[r²SCAN molecular dynamics] AlAs (F-43m), recoiling Al atom, bonded to 4 As, 144-atom cell at 0 K, kicked about 3° off [100], 53° from pointing at a bonded neighbour, on a line that passes 1.8 Å from the As atom 4.3 Å ahead, one trajectory after a recoil of 24.8 eV: potential energy over the perfect crystal's (at 405.93 fs) = 12.54 eV, potential energy over the perfect crystal's (at 610.46 fs) = 10.83 eV, potential energy over the perfect crystal's (at 912.38 fs) = 9.56 eV
[r²SCAN molecular dynamics] disilicon dinitride oxide (Si2N2O), primary N recoil, sinoite structure, c < b < a, PKA bonded to 3 Si, 200-atom supercell, 0 K, recoil along [0.71 -0.33 1], 32° from the direction to a bonded neighbor, impact parameter 0.9 Å with the Si atom 1.4 Å ahead, single trajectory, PKA energy 29.7 eV: potential energy over the perfect crystal's (at 292.04 fs) = 14.83 eV
[r²SCAN molecular dynamics] InGaAs2, recoiling Ga atom, CuAu-ordered zinc blende structure, bonded to 4 As, 144-atom cell at 0 K, kicked about 3° off [-1-1-1], 68° from pointing at a bonded neighbour, on a line that passes 2.2 Å from the In atom 3.5 Å ahead, one trajectory after a recoil of 7.57 eV: potential energy over the perfect crystal's (at 5.19 fs) = 0.18 eV, potential energy over the perfect crystal's (at 7.67 fs) = 0.35 eV, potential energy over the perfect crystal's (at 12.74 fs) = 0.75 eV, potential energy over the perfect crystal's (at 17.97 fs) = 1.15 eV, potential energy over the perfect crystal's (at 26.13 fs) = 1.73 eV, potential energy over the perfect crystal's (at 40.87 fs) = 2.85 eV
[RPBE on r²SCAN geometries] GaP (F-43m), recoiling P atom, bonded to 4 Ga, 144-atom cell at 0 K, kicked about 3° off [-1-1-1], 3° from pointing at a bonded neighbour, on a line that passes 0.1 Å from the Ga atom 2.4 Å ahead, one trajectory after a recoil of 14.3 eV (remark: not checked against measurements; the pseudopotentials are a few % off in the closest collision): potential energy over the perfect crystal's (at the trajectory's highest frame) = 10.60 eV
[r²SCAN molecular dynamics] IGZO (InGaZnO4), primary O recoil, Ga/Zn-ordered layered cell with b shortest and c longest, coordinated by 2 Ga and 2 Zn, 182-atom cell, 0 K, kick direction [1 -0.3 -0.75], 42° off the closest bond direction, missing the O atom 2.6 Å downrange by 0.3 Å, one MD trajectory at 24.8 eV recoil energy (remark: may be off, as a trajectory didn't conserve energy well; may depend on the k-points and the cell's size): potential energy over the perfect crystal's (at 311.69 fs) = 12.95 eV, potential energy over the perfect crystal's (at 469.18 fs) = 11.13 eV
[HSE06 on r²SCAN geometries] boron nitride (BN) (F-43m, no. 216), primary N recoil, E_recoil = 29.7 eV, single run, T = 0 K, N = 184 atoms, CN = 4 (B), PKA direction [1 0.08 0.09], 55° off the PKA→B bond vector, impact parameter b = 0.5 Å to N 3.6 Å ahead (remark: not checked against measurements): potential energy over the perfect crystal's (at the trajectory's highest frame) = 26.17 eV
[r²SCAN molecular dynamics] silicon carbide (SiC) (P6_3mc, no. 186), primary C recoil, 4H polytype, PKA on one of the inequivalent sites with 4 Si nearest neighbors, 192-atom supercell at 0 K, recoil along [0.45 0.55 -1 0.12], 26° from the direction to a bonded neighbor, impact parameter 0.8 Å with the C atom 3.0 Å ahead, single trajectory at a PKA energy of 51.4 eV: potential energy over the perfect crystal's (at 2.35 fs) = 8.57 eV, potential energy over the perfect crystal's (at 3.16 fs) = 16.12 eV, potential energy over the perfect crystal's (at 4.93 fs) = 20.57 eV, potential energy over the perfect crystal's (at 7.04 fs) = 10.51 eV, potential energy over the perfect crystal's (at 10.71 fs) = 17.89 eV, potential energy over the perfect crystal's (at 15.98 fs) = 20.34 eV
[PBEsol on r²SCAN geometries] tungsten diselenide (WSe2), primary Se recoil, 2H, 3-fold W-coordinated PKA, 150 atoms, T = 0 K, r2SCAN+rVV10 lattice constants, PKA direction [0.7 0.3 -1 0.48] at 31° to a bond, impact parameter 0.9 Å on the Se atom 4.6 Å ahead, one run, E_PKA = 67.5 eV (remark: not checked against measurements): potential energy over the perfect crystal's (at the trajectory's highest frame) = 47.69 eV
[PBEsol on r²SCAN geometries] aluminum antimonide (AlSb) (F-43m, no. 216), primary Al recoil, single 24.8 eV recoil event, 4 Sb nearest neighbours, 144-atom supercell at 0 K, initial velocity ~3° from [-1-1-1] and 68° from the vector to one of those neighbours, aimed to miss the Sb atom 4.6 Å ahead by 2.3 Å (remark: not checked against measurements): potential energy over the perfect crystal's (at the trajectory's highest frame) = 20.00 eV